* CN4O2Rb (C2/c, monoclinic): DFT-r2SCAN maximum phonon frequency 1477 1/cm, highest long-wavelength LO phonon frequency ω_LO 1470 1/cm, phonon band center 605 1/cm, Debye temp. (from avg. phonon frequency) 1161 K, largest gap in the vibrational density of states (VDOS) 175 1/cm, energy of zero-point lattice vibrations 112.6 meV atom⁻¹
* Mn2TiS4 (manganese titanium sulfide) (Imma, orthorhombic): DFT-r2SCAN (remark: may be too low, without LO-TO splitting) maximum phonon frequency 378 1/cm
* MnFeB2 (Amm2): DFT-r2SCAN maximum phonon frequency 807 1/cm, phonon band center 424 1/cm, Debye temp. (from avg. phonon frequency) 814 K, largest gap in the vibrational density of states (VDOS) 127 1/cm, energy of zero-point lattice vibrations 78.9 meV atom⁻¹, gravimetric heat capacity at constant volume (298 K) 0.531 J g⁻¹ K⁻¹
* CdIn2SnAs4 (cadmium indium tin arsenide) (I-42m, tetragonal): r2SCAN+rVV10 (remark: may be too low, without LO-TO splitting) maximum phonon frequency 232 1/cm
* Ni-Au-Sn compound Ni2AuSn4 (R-3m, rhombohedral): DFT-r2SCAN maximum phonon frequency 211 1/cm, phonon band center 129 1/cm, Debye temp. (from avg. phonon frequency) 248 K, largest gap in the vibrational density of states (VDOS) 17 1/cm, energy of zero-point lattice vibrations 24.1 meV atom⁻¹, gravimetric heat capacity at constant volume (298 K) 0.213 J g⁻¹ K⁻¹
* CaN2 (calcium diazenide) (I4/mmm, tetragonal): DFT-r2SCAN (remark: may be too low, without LO-TO splitting) maximum phonon frequency 1520 1/cm
* AsFeSe (P21/c, monoclinic): DFT-r2SCAN maximum phonon frequency 374 1/cm, highest long-wavelength LO phonon frequency ω_LO 374 1/cm, phonon band center 227 1/cm, Debye temp. (from avg. phonon frequency) 435 K, largest gap in the vibrational density of states (VDOS) 0 1/cm, energy of zero-point lattice vibrations 42.2 meV atom⁻¹
* orthorhombic silver(II) fluoride: DFT-r2SCAN maximum phonon frequency 507 1/cm, highest long-wavelength LO phonon frequency ω_LO 507 1/cm, phonon band center 217 1/cm, Debye temp. (from avg. phonon frequency) 416 K, largest gap in the vibrational density of states (VDOS) 15 1/cm, energy of zero-point lattice vibrations 40.4 meV atom⁻¹
* CaMg6VO8 (calcium magnesium vanadium oxide) (P4/mmm, tetragonal): r2SCAN+U maximum phonon frequency 714 1/cm, highest long-wavelength LO phonon frequency ω_LO 705 1/cm, phonon band center 367 1/cm, Debye temp. (from avg. phonon frequency) 705 K, largest gap in the vibrational density of states (VDOS) 0 1/cm, energy of zero-point lattice vibrations 68.3 meV atom⁻¹
* LaSF (lanthanum fluorosulfide) (P63/mmc, hexagonal): DFT-r2SCAN maximum phonon frequency 403 1/cm, highest long-wavelength LO phonon frequency ω_LO 403 1/cm, phonon band center 200 1/cm, Debye temp. (from avg. phonon frequency) 383 K, largest gap in the vibrational density of states (VDOS) 20 1/cm, energy of zero-point lattice vibrations 37.2 meV atom⁻¹
* Ba3Al2S6 (barium aluminum sulfide) (C2/c, monoclinic): r2SCAN+rVV10 maximum phonon frequency 520 1/cm, highest long-wavelength LO phonon frequency ω_LO 520 1/cm, phonon band center 205 1/cm, Debye temp. (from avg. phonon frequency) 393 K, largest gap in the vibrational density of states (VDOS) 66 1/cm, energy of zero-point lattice vibrations 38.1 meV atom⁻¹
* Pr3Si2O7Cl3 (P21): DFT-r2SCAN maximum phonon frequency 1087 1/cm, highest long-wavelength LO phonon frequency ω_LO 1087 1/cm, phonon band center 364 1/cm, Debye temp. (from avg. phonon frequency) 698 K, largest gap in the vibrational density of states (VDOS) 157 1/cm, energy of zero-point lattice vibrations 67.7 meV atom⁻¹
* Sr2NiRhO6 (strontium nickel rhodium oxide) (I4/m, tetragonal): r2SCAN+U maximum phonon frequency 710 1/cm, phonon band center 307 1/cm, Debye temp. (from avg. phonon frequency) 588 K, largest gap in the vibrational density of states (VDOS) 77 1/cm, energy of zero-point lattice vibrations 57.0 meV atom⁻¹, gravimetric heat capacity at constant volume (298 K) 0.468 J g⁻¹ K⁻¹
* BaAu2SnS4 (barium gold tin sulfide) (I222, orthorhombic): r2SCAN+rVV10 maximum phonon frequency 354 1/cm, highest long-wavelength LO phonon frequency ω_LO 354 1/cm, phonon band center 167 1/cm, Debye temp. (from avg. phonon frequency) 320 K, largest gap in the vibrational density of states (VDOS) 76 1/cm, energy of zero-point lattice vibrations 31.0 meV atom⁻¹
* Fr2AgCmCl6 (Fm-3m, cubic): r2SCAN+rVV10 maximum phonon frequency 296 1/cm, phonon band center 104 1/cm, Debye temp. (from avg. phonon frequency) 200 K, largest gap in the vibrational density of states (VDOS) 87 1/cm, energy of zero-point lattice vibrations 19.4 meV atom⁻¹, gravimetric heat capacity at constant volume (298 K) 0.238 J g⁻¹ K⁻¹
* K3NbS4 (potassium niobium sulfide) (Pnma, orthorhombic): r2SCAN+rVV10 maximum phonon frequency 472 1/cm, highest long-wavelength LO phonon frequency ω_LO 472 1/cm, phonon band center 172 1/cm, Debye temp. (from avg. phonon frequency) 330 K, largest gap in the vibrational density of states (VDOS) 231 1/cm, energy of zero-point lattice vibrations 32.0 meV atom⁻¹